Computed values

## SrMnO3 (Pm-3m)
r²SCAN+U results
heat of formation: -2.5 eV per atom